{"compound": "oxygen vacancy (V_O) close to the interface between amorphous SiO2 and amorphous InGaZnO4 (model 2)", "system": "in the amorphous SiO2, 5.7 Å away from interface 2", "method": "HISS", "remark": "one site in one model; a metastable level in HSE06; a lower state of another sort isn't counted; the same calculation in HSE06 missed its lab check", "+2/+1 CTL referenced to the VBM of amorphous InGaZnO4 [eV]": 3.35}